First-principles data

crystal, functional, remark, electron Schottky barrier [eV], hole Schottky barrier [eV]
hexagonal Mg3BN3 (10-12) with a δ-Ni2Si (101) overlayer, r²SCAN+rVV10 with HSE06 band edges, this method failed a lab check: a barrier's change between two metals on one substrate, 0.53, 2.05